Computed values

According to scalar-relativistic r2SCAN, a neutral Ti atom interacting with a neutral Zn atom in vacuum (lowest-energy state found, with respect to the isolated atoms) (remark: not checked against measurements; r2SCAN's free Ti atom has a configuration that isn't the lowest in CCSD(T)) has a pair interaction energy at an interatomic distance of 0.9 Å of 133.2 eV, a pair interaction energy at an interatomic distance of 1 Å of 85.25 eV, a pair interaction energy at an interatomic distance of 1.1 Å of 54.89 eV, a pair interaction energy at an interatomic distance of 1.2 Å of 35.81 eV, a pair interaction energy at an interatomic distance of 1.3 Å of 23.84 eV and a pair interaction energy at an interatomic distance of 1.4 Å of 15.93 eV.
According to ωB97M-V//ωB97X-D3(BJ), the gas-phase dissociative electron attachment e⁻ + Hf(vinyl)Cl3 → Hf(vinyl)Cl2⁻ + Cl (remark: not checked against measurements) has a 0 K thermochemical threshold energy of 4.00 eV.
At the HSE level, HfO$_2$ in the polar orthorhombic Pca2_1 structure with Gd replacing 12.5% and Ti replacing 6.25% of the cations, charge-balanced by vacancies on 3.12% of the O sites (no applied stress, one SQS realization with cell contents Hf$_{26}$Gd$_4$Ti$_2$O$_{62}$) (remark: not checked against measurements; the polar phase is strongly distorted; 4f levels left out) shows a calculated E$_{gap}$ (counting any defect levels) of 4.70 eV.
According to ωB97M-V without VV10//ωB97X-D3(BJ), gaseous Mo(NtBu)H2 (name: (tert-butylimido)dihydridomolybdenum) (remark: not checked against measurements) has a mean static electronic polarisability of 16.4 Å^3.
According to RPBE, Co at the Σ11 (113)[1-10] STGB in fcc Cu (GB solute coverage = 1.18 atoms nm⁻²) (remark: the same calculation in r2SCAN missed its lab check; the solute's site lies off the boundary plane) has a most negative segregation energy among the sites, from the most stable site in bulk Cu (negative = attractive) of 0.01 eV.
At the r2SCAN+rVV10 level, Lu:HfO$_2$ in the antipolar Pbca phase, 6.25 cation% Lu, with compensating V_O on 1.56% of O sites (no applied stress, one SQS realization with cell contents Hf$_{30}$Lu$_2$O$_{63}$) shows a mean q$_B$(Lu) of 2.20 e, a mean q$_B$(Hf) of 2.73 e and a mean q$_B$(O) of -1.37 e.
At the r2SCAN+rVV10 on rev-vdW-DF2 geometries level, an ordered monolayer of the alkene C8H7F9 (Si-H* + R-CH=CH2 → Si-CH2CH2R*, R = 1H,1H,2H,2H-perfluorohexyl) on H–Si(100)-2×1 (two H per dimer, one on each Si) (remark: this kind of calculation missed its lab check) shows a grafting density that minimizes the energy per molecule (candidates 2.26 and 3.38) of 3.38 molecules/nm².
At the r2SCAN with semicore states level, a Zn atom (bonded to 4 O at 1.93 to 2.15 Å) in amorphous In-Ga-Zn oxide (In:Ga:Zn = 2:2:1) (defect-free, quenched sample 7) (remark: such values missed their lab check; a learned potential made the glass) shows an electric quadrupole interaction constant C_Q(⁶⁷Zn) of 23.6 MHz.